Computed values

- monoclinic HfO2 [P21/c], La on Hf's site next to Sr on Hf's site: DFT-r2SCAN (remark: the host may rearrange around La_Hf–Sr_Hf(-1); the host may rearrange around Sr_Hf(0)) E_b for (La_{Hf}-Sr_{Hf})′ formed from La_{Hf}′ + Sr_{Hf}^× (energy cost of separating the pair) 0.59 eV